| Compound | System | Method | Remark | Result |
|---|---|---|---|---|
| β-Si3N4 (0001) with surface densities of 6.0 nm⁻² for NH2 and 6.0 nm⁻² for NH | surface N atom (bonded to 2 H and Si, and to In of the adsorbate; donating an H bond to N; level with the adsorbate-free surface's top heavy atom) beside the adsorbed product of the step N-H* + InMe3 → N-InMe2* + CH4, coverage 0.67 per nm² | HSE06 ΔSCF on r2SCAN+rVV10 geometries | its lab check passed, but had no case like this; the product may have lower forms | core-level N 1s binding energy (from the vacuum level of the adsorbate-free surface, calibrated to one measured line) 402.54 eV; core-level N 1s binding-energy shift (relative to the substrate's own line) 2.11 eV |
| hydroxylated α-cristobalite SiO2(101) (single silanols, 4.9 OH/nm²) | N atom (in C9H24HfN3O3; bonded to 2 C and Hf; one of 3 alike) of the adsorbed product of the step O-Hf(NEtMe)3* + O3 → O-Hf(NEtMe)2(NMeCHMe-OOOH)* (earlier: Hf(NEtMe)4 binds at O-H and loses NEtMe as HNEtMe), coverage 0.61 per nm² | r2SCAN ΔSCF on r2SCAN+rVV10 geometries | its lab check passed, but had no case like this; the product may have lower forms | core-level N 1s binding energy (from the vacuum level of the adsorbate-free surface, calibrated to one measured line) 402.89 eV |